Calculated properties

Task: estimate the PET-OMAD-S (machine-learned potential) result for ordered Ga0.4Al0.6Sb0.8As0.2 in R3m.
Answer: bulk modulus 52 GPa